Computed values

Calculations on a Cl(S) center in Ge4Se3S (space group P-1) (atomically ordered alloy) with DD-RSH-CAM yield a r_min(Cl–Ge), charge state q = +1 of 2.51 angstrom and a chlorine displacement from the lattice site in the +1 charge state of 0.16 angstrom.